Computed values

Compound, System, Method, Remark, ΔE_ads for the molecularly adsorbed state (negative = stable) [eV]
pristine Ru(0001), "(2,4-dimethylpentadienyl)(ethylcyclopentadienyl)ruthenium adsorbed, lateral cell area: 1.01 nm²", RPBE//r²SCAN+rVV10, not checked against measurements; crowded by its periodic images; the adsorbed molecule has a nearly broken bond, 0.59
a-Si₃N₄ with 4.3 NH₂/nm² and 4.3 NH/nm², "aniline adsorbed, lateral cell area: 1.16 nm²", r²SCAN+rVV10, not checked against measurements; one patch of a glass that a learned potential made; the reference surface relaxed to a lower form; the slab has a lower form, -0.89
amorphous SiO₂ with 4.1 OH/nm², "tricarbonyl(cycloheptatriene)molybdenum adsorbed on a full inhibitor layer of bis(dimethylamino)dimethylsilane (bound by SiMe2(NMe2)2 + H* → SiC4H12N* + C2H7N; 2.1 per nm²), less one molecule per cell,, lateral cell area: 1.45 nm²", rev-vdW-DF2//r²SCAN+rVV10, not checked against measurements; one patch of a glass that a learned potential made; the reference layer relaxed to a lower form; the slab has a lower form, -0.72
amorphous Al₂O₃ with 7.2 OH/nm², "tetrakis(dimethylamido)titanium adsorbed, lateral cell area: 1.11 nm²", rev-vdW-DF2//r²SCAN+rVV10, not checked against measurements; one patch of a glass that a learned potential made; the slab has a lower form, -1.35
bare Cu(111), "bis(ethylcyclopentadienyl)ruthenium adsorbed on a full inhibitor layer of acetic acid (bound by AcOH → C2H3O2* + ½ H2; 6.7 per nm²), less one molecule per cell,, 1.48 nm² cell", r²SCAN+rVV10, not checked against measurements, -0.74
pristine W(110), "MoCl5 adsorbed on a full inhibitor layer of ethanethiol (bound by EtSH → C2H5S* + ½ H2; 6.1 per nm²), less one molecule per cell,, lateral cell area: 1.48 nm²", optB88-vdW//r²SCAN+rVV10, "not checked against measurements; the inhibitors move aside, over an unknown barrier", -3.69
amorphous HfO2 with 6.7 OH per nm², "(cyclopentadienyl)tris(dimethylamido)hafnium adsorbed on a full inhibitor layer of butylamine (bound by BuNH2 + OH* → C4H10N* + H2O; 4.2 per nm²), 1.19 nm² cell", rev-vdW-DF2//r²SCAN+rVV10, not checked against measurements; one patch of a glass that a learned potential made, -0.75
pristine Mo(110), "H2 adsorbed on a full inhibitor layer of benzaldehyde (bound by benzaldehyde → C7H5O* + ½ H2; 2.0 per nm²), lateral cell area: 1.54 nm²", rev-vdW-DF2//r²SCAN+rVV10, r2SCAN+rVV10 missed its lab check on layers' densities and losses, -0.23
amorphous Ta₂O₅ with 4.7 OH/nm², "tetrakis(dimethylamido)hafnium adsorbed on a full inhibitor layer of ethanol (bound by EtOH + OH* → C2H5O* + H2O; 4.7 per nm²), less one molecule per cell,, lateral cell area: 1.27 nm²", ωB97M-V//r²SCAN+rVV10, not checked against measurements; one patch of a glass that a learned potential made; the slab has a lower form, -2.24